formula & symmetry & case & functional & remark & result \\
\hline
BiSbI6 & - & sheet & PET-OMat-S+D3(BJ) (machine-learned potential) & - & average in-plane Young's modulus of the sheet 13.16 N/m \\
K2ClBr & P4/mmm & (110) surface, 9.8 Å film & HSE06@PBE & - & theoretical band-gap energy 5.7 eV \\
HfZrO4 & Pc & (010) surface, 5.2 Å film & HSE06 & doubtful: the cells may differ in a second way, such as a distortion that only some of them made, so their differences needn't come from the stated change & ionization energy 8.4 eV \\
Na4AgCl5 & Immm & (100) surface, 8.0 Å film & PBE & - & theoretical band-gap energy 2.5 eV \\
ordered Li$_{2}$Si$_{0.5}$Ge$_{1.5}$O$_{5}$ & P1 & - & LAK & doubtful: it includes the strain energy of another functional's geometry & energy relative to the composition-weighted average of Li$_{2}$Si$_{2}$O$_{5}$ and Li$_{2}$Ge$_{2}$O$_{5}$ in their Ccc2 forms 4.228 meV atom⁻¹ \\
Ru$_{3}$Ga & I4/mmm & (100) facet, t$_{film}$ = 7.4 Å & r²SCAN+rVV10 & - & mean density of states in a window of roughly ±0.2 eV centred on E$_{F}$ 1.359 states/eV per atom \\
ZrN & P6$_{3}$/mmc & (10-10) facet, t$_{film}$ = 11.1 Å & PBE & - & avg. NN distance r$_{NN}$ 2.255 Å; geometric slab thickness excluding atomic radii 9.556 Å; shortest interatomic distance 2.181 Å \\
ScNi$_{2}$Si$_{2}$ & I4/mmm & neutral Ni vacancy defect, relative to the pure elements, supercell of 25 atoms & PET-OMat-S (machine-learned potential) & - & energy of formation 1.4 eV \\
TiSiGe & F222 & (110) facet, t$_{film}$ = 6.4 Å & r²SCAN & - & vacuum work function 4.7 eV \\
Ta$_{2}$VMoO$_{6}$ & R3 & - & r²SCAN & - & total magnetic moment per atom 0.3 μ_B/atom \\
ordered PbS$_{0.6}$Se$_{0.4}$ & R-3m & (11-20) facet, t$_{film}$ = 6.3 Å & MACE-MPA-0 (machine-learned potential) & - & surface energy γ 0.4 J/m² \\
Li3As & Fm-3m & (110) surface, 15.2 Å film & LDA & doubtful: it includes the strain energy of another functional's geometry & surface energy γ 0.8 J/m² \\